{"formula": "Fe2PtNi", "sg": "C2/m, No. 12", "case": "(010)-oriented surface, 4.0 Å thin film", "xc": "PBE", "density of states within about 0.2 eV of the Fermi level [states/eV per atom]": 1.113, "spin polarisation near the Fermi level [%]": -64.91, "largest spin moment on one atom [μB]": 2.967}